Calculated properties

α-cristobalite SiO2(101) with 4.9 single silanols per nm², etch step (*O)2SiF2 + HCl(g) + H2O(g) → (*O)SiClF2 + *OH + H2O(g) (HCl breaking the Si-O back bond, with H2O as the proton's relay; once the site has reacted with 1 HF), 1.63 nm² cell / r2SCAN+rVV10 (remark: this method missed its lab check on barriers; a higher saddle may lie on the way; the saddle covers only a later part of the step; the saddle covers only part of the step) / Ea from the adsorbed state 1.01 eV